According to WC, K₂Na₂OBr₂ in I4/mmm (remark: doubtful: the cell and its end members may not have kept one structure) has an enthalpy of mixing ΔH_mix from the I4/mmm end members K₄OBr₂ and Na₄OBr₂ of 65.27 meV atom⁻¹.